Simulation summary

SrSnTi<sub>2</sub>O<sub>6</sub> (space group R3) was studied in r2SCAN meta-GGA, where its computed band gap equals 2.31 eV.